First-principles data

crystal	symmetry	system	method	remark	energy relative to the P3221 phase [meV per atom]
fluorite-type silica	-	-	PET-OMat-S (machine-learned potential)	-	1257
SnO2 (tin dioxide)	P6222, No. 180	-	DFT (PBEsol)	-	87.86
tetragonal germania	-	-	rigid-ion Morse (force field)	-	-32.70
Se (selenium)	R-3, No. 148	-	PBE+D3(BJ)	-	42.79
rock-salt mercury telluride	-	R-3m starting geometry	DFT (PBEsol)	doubtful	35.92
S	P3121	-	r2SCAN meta-GGA	doubtful: it includes the strain energy of another functional's geometry	0.02
β-mercury sulfide	F-43m, No. 216	-	r2SCAN+D4	doubtful: it includes the strain energy of another functional's geometry	29.79
AlBiO4	P3121, No. 152	-	DFT (PBE)	doubtful: it includes the strain energy of another functional's geometry	0.01
Te (tellurium)	C2/m, No. 12	-	SevenNet-0 (machine-learned potential)	-	0.00